{"compound": "InLaSrS4", "space_group": "Pnma", "method": "DFT (r2SCAN)", "energy of formation [eV per atom]": -1.9}
{"compound": "RhBO3", "space_group": "P-62c", "method": "hybrid DFT (HSE06)", "calculated band gap [eV]": 2.9}